First-principles data

DFT (PBEsol) run on β-gallium oxide (C2/m), gadolinium substitutional on gallium (Gd_Ga), octahedral Ga site, neutral charge state finished: distance from Gd to O (the 3 nearest O) = 2.16 Å, stretching force constant between Gd and O (the 3 nearest O) = 9.3 eV/Å², distance from Gd to O (the 4th nearest O) = 2.29 Å, stretching force constant between Gd and O (the 4th nearest O) = 4.7 eV/Å², distance from Gd to O (the 5th to 6th nearest O) = 2.32 Å, stretching force constant between Gd and O (the 5th to 6th nearest O) = 3.5 eV/Å²